| Compound | Space group | Method | Result |
|---|---|---|---|
| PbLaKSeTe2 | Cmcm, No. 63 | PBEsol | theoretical energy band gap 0.71 eV |
| Cu2HgSnSe3Te | Cm, No. 8 | PET-OMAD-S (machine-learned potential) | wavenumber of the lowest-lying optical phonon at the Brillouin zone centre (negative if imaginary) 32.61 1/cm |